DFT results

| Crystal | Space group | Theory | Remark | Result |
|---|---|---|---|---|
| V2Co3Ni3 | Pmmm | r2SCAN | - | colour CIELAB (L*) 86; colour CIELAB (a*) 1; colour CIELAB (b*) -1; colour CIELAB (C*) 1 |
| Mn3O4F2 | P-1 | r2SCAN+U | - | distance to the next valence band of its spin 0.02 eV |
| Y5Rh4Zn | P4/mmm | r2SCAN | metallic, and in good metals electrons carry most of the heat | bulk over shear modulus 2.67; longitudinal sound speed 4.51 km/s; transverse sound speed 2.26 km/s; mean sound speed 2.53 km/s; Debye temperature 276 K; minimum lattice thermal conductivity 0.67 W/(m K) |
| La₄Cd₃In | R3̄m | r2SCAN | - | electrons per atom (filled shells, La 5d) 2.5; band centre from the Fermi level (filled shells, La 5d) -1.44 eV; electrons per atom (filled shells, La 4f) 0.1; band centre from the Fermi level (filled shells, La 4f) -0.86 eV; electrons per atom (filled shells, Cd 4d) 9.9; band centre from the Fermi level (filled shells, Cd 4d) -8.91 eV |